Calculated properties

We ran r2SCAN on O-deficient site (V_O) with added H close to the a-HfO2/a-In2O3 interface (0.6 Å into the a-In2O3 from interface 1) (remark: one site in one model; shallow levels aren't counted; the passivant doesn't stay bonded at the defect; includes a wider rearrangement of the stack) and found that its equilibrium charge state over the entire bandgap of amorphous In2O3 is 3 e.